CrMoO5S (Pm); HSEsol; calculated VBM–CBM gap: 2.2 eV
BiSb3Se2Te4 (Cm), +1.6% equibiaxial strain in (001), other strain components zero; MS2; calculated VBM–CBM gap: 0.2 eV
ordered Si0.5Ge0.5 (P3m1); HSE06; calculated VBM–CBM gap: 0.9 eV; vs measured: Si0.5Ge0.5 (alloy, amorphous): optical gap = 1.43 eV (film, hydrogenated a-Si,Ge:H, about 50 at.% Ge, magnetron sputtered, Tauc plot)
ZrSnSSe3, sheet, +3.6% uniaxial strain along a shortest lattice vector; HSE03 (remark: doubtful: so small a gap may close between the k-points); calculated VBM–CBM gap: 0.1 eV
NaRbH2O2 (Pm), under uniaxial strain of -3% in the [001] direction; GW (G0W0@PBE); calculated VBM–CBM gap: 5.3 eV
ordered Ta1.5Nb0.5O5 (Amm2); PBE0@PBE; calculated VBM–CBM gap: 5.3 eV
AuNaH2O2 (Pm), at a pressure of 8 GPa; SCAN; calculated VBM–CBM gap: 0.0 eV
orthorhombic perovskite TiBaO3, at a pressure of 5 GPa; GW (G0W0@PBE); calculated VBM–CBM gap: 3.4 eV; vs measured: TiBaO3 (tetragonal, P4mm) at ambient pressure: band gap = 3.3 eV
SrO2 (I4/mmm); HSE06@PBE; calculated VBM–CBM gap: 4.8 eV
ordered NiGe0.5Si0.5 (Pmn21), -2% isotropic strain within the (010) plane; PBE; calculated VBM–CBM gap: 0.0 eV
GaIn3AsSb3 (Cm), under uniaxial strain of +1.5% in the [100] direction; mBJ; calculated VBM–CBM gap: 0.3 eV
rhombohedral AlF3; GW (G0W0@PBE); calculated VBM–CBM gap: 12.1 eV; vs measured: band gap = 11.0 eV (approximate value)